First-principles data

Within PBEsol, Cd₃S₂Te (Cm, no. 8) (P1 order) (remark: doubtful: it relaxed to a cell whose proportions differ from the given one's by over 8%) is found to have an energy relative to the Imm2 ordering of 11.54 meV/atom.
Within r2SCAN+D3(BJ), C2H6N10S2 (P-1) (at 1.5 GPa) is found to have a lattice parameter along the a axis of 5.394 angstrom, a b of 5.660 angstrom, a lattice parameter c of 6.877 angstrom, a theoretical density of 1.981 g/cm3, an average distance from each atom to its closest neighbor of 1.251 angstrom and a minimum first-shell distance around N of 1.041 angstrom.
As measured, ZrRh (phase not stated) has a band gap of 0 eV (a metal, no gap). Within r2SCAN, CsCl-type ZrRh is found to have a calculated band gap of 0.00 eV.
Within r2SCAN, NaScO2 (R-3m) is found to have an electron effective mass of 0.52 m_e.
CaBiSe2Br (C2/m) (+1.5% biaxial strain in the (001) plane, other dimensions held) was studied in PBEsol, where its mh* (harmonic average over directions) equals 2.154 m_e, its E_strained − E_unstrained equals 2.817 meV/atom and its average in-plane stress (tensile positive) equals 1.053 GPa.
Within G0W0+BSE, Li6PO5I (F-43m) (+2% biaxial strain in the (001) plane) is found to have a lowest direct exciton binding energy of 0.744 eV, an optical gap (lowest bright exciton) of 7.490 eV and an index of refraction n at a wavelength of 589 nm accounting for electron-hole attraction of 1.756.
NdRh6Ge4 (P-6m2) (at 8 GPa) was studied in PBEsol, where its spectral reflectance at 589 nm equals 52.77 %, its n(589 nm) equals 3.448, its imaginary refractive index (589 nm) equals 3.068, its n(193 nm) equals 1.892 and its imaginary refractive index (193 nm) equals 2.027.
SnSiGeO₆ (P1, no. 1) was studied in r2SCAN, where its mh* (harmonic average over directions) equals 3.800 m_e.